First-principles data

We ran DFT (r2SCAN) on Cs2PbBr4 in C2/m (+1% biaxial strain in the (010) plane) (remark: without LO-TO splitting) and found that its maximum zone-center phonon frequency (no LO-TO splitting) is 123 cm-1. We ran MACE-MPA-0 (machine-learned potential) on Ru6Ge2Si in P-6 (remark: without LO-TO splitting) and found that its maximum zone-center phonon frequency (no LO-TO splitting) is 389 cm-1. When SrCs2H4 in I4/mmm, No. 139 is calculated with PET-MAD-S 1.6+D3(BJ) (machine-learned potential) (remark: without LO-TO splitting), the maximum zone-center phonon frequency (no LO-TO splitting) is 1110 cm-1. When RhLaSi in P4/nmm, No. 129 is calculated with PET-OMat-S (machine-learned potential) (remark: without LO-TO splitting), the maximum zone-center phonon frequency (no LO-TO splitting) is 314 cm-1. When Al2Bi2BaO7 in R32, No. 155 (under biaxial strain of +0.75% in the (0001) plane) is calculated with DFT (PBEsol) (remark: without LO-TO splitting), the maximum zone-center phonon frequency (no LO-TO splitting) is 924 cm-1. We ran MACE-MPA-0 (machine-learned potential) on Hg4Se3S in Amm2 (at 2 GPa) (remark: without LO-TO splitting) and found that its maximum zone-center phonon frequency (no LO-TO splitting) is 230 cm-1. We ran rVV10 on CNH6F in R3m, No. 160 (remark: without LO-TO splitting) and found that its maximum zone-center phonon frequency (no LO-TO splitting) is 3049 cm-1. We ran DFT (r2SCAN) on Zn4Ni3Hf in I4/mmm, No. 139 (remark: without LO-TO splitting) and found that its maximum zone-center phonon frequency (no LO-TO splitting) is 275 cm-1. When Co2RbP2 in I4/mmm, No. 139 (same cell size and shape as CsCo2P2) is calculated with DFT (r2SCAN) (remark: without LO-TO splitting), the maximum zone-center phonon frequency (no LO-TO splitting) is 382 cm-1. When Pt2Mo-type Ni2Mo is calculated with DFT (PBEsol) (remark: without LO-TO splitting), the maximum zone-center phonon frequency (no LO-TO splitting) is 260 cm-1. When In5P2AsN2 in R3m is calculated with DFT (PBEsol) (remark: without LO-TO splitting), the maximum zone-center phonon frequency (no LO-TO splitting) is 522 cm-1. When HgMgTe2 in Pmn21, No. 31 (3 GPa) is calculated with DFT (PBEsol) (remark: without LO-TO splitting), the maximum zone-center phonon frequency (no LO-TO splitting) is 284 cm-1. When Al6Cu2RhPt3 in I4mm, No. 107 (under biaxial strain of -2% in the (001) plane) is calculated with DFT (PBEsol) (remark: without LO-TO splitting), the maximum zone-center phonon frequency (no LO-TO splitting) is 339 cm-1. We ran WC on NaAg2InCl6 in R3 (remark: without LO-TO splitting) and found that its maximum zone-center phonon frequency (no LO-TO splitting) is 263 cm-1. When Al2InPAs2 in P3m1, No. 156 (uniaxial strain ε = +1% along [0001]) is calculated with DFT (PBEsol) (remark: without LO-TO splitting), the maximum zone-center phonon frequency (no LO-TO splitting) is 408 cm-1. We ran DFT (r2SCAN) on Al2PSb in R3m, No. 160 (uniaxial strain ε = +1.5% along [0001]) (remark: without LO-TO splitting) and found that its maximum zone-center phonon frequency (no LO-TO splitting) is 426 cm-1.